crystal & space group & system & functional & remark & result \\
\hline
AlAg$_2$Ca$_3$ & Cmmm & - & WC & - & formation enthalpy -0.30 eV/atom \\
Sc$_2$SeO & R$\bar{3}$m & - & HSE06 hybrid DFT & - & G$_H$ 83.86 GPa; Young's modulus (Voigt–Reuss–Hill average) 204.9 GPa; stiffness matrix element C11 234.5 GPa; stiffness matrix element C12 66.10 GPa; stiffness matrix element C13 67.59 GPa; stiffness matrix element C33 233.6 GPa \\
chalcopyrite TlCuTe$_2$ & - & - & DFT-LDA & without LO-TO splitting & highest Γ-point phonon frequency 193 cm⁻¹ \\
Li2ThSnSe4 & P2/m & -3% biaxial strain in the (001) plane, other dimensions held & PET-OMat-S+D3(BJ) (machine-learned potential) & - & elastic strain energy 14.04 meV/atom; average in-plane normal stress (+ tensile, − compressive) -3.347 GPa \\
epsilon-Ti2N & P42/mnm & -2% biaxial strain in the (110) plane & r2SCAN-L & - & N(E) within ~0.2 eV of E$_F$ 0.472 states/eV per atom; elastic strain energy 16.17 meV/atom; average in-plane normal stress (+ tensile, − compressive) -10.53 GPa \\
AuYS$_2$ & P2/m & - & DFT (PBEsol) & doubtful & static k value 20.1 \\
Hf3Cu & P4/mmm & on the lattice of Hf3Pd & DFT (PBEsol) & - & product of resistivity and electron mean free path in the ab plane 10.29 10⁻¹⁶ Ω m²; ρλ along the c-axis 17.16 10⁻¹⁶ Ω m² \\
AuPdCa$_2$ & Fm$\bar{3}$m & ε$_{biax}$ = -0.5% in the (110) plane & WC & - & N(E) within ~0.2 eV of E$_F$ 0.466 states/eV per atom; mean Fermi speed 6.853 10⁵ m/s \\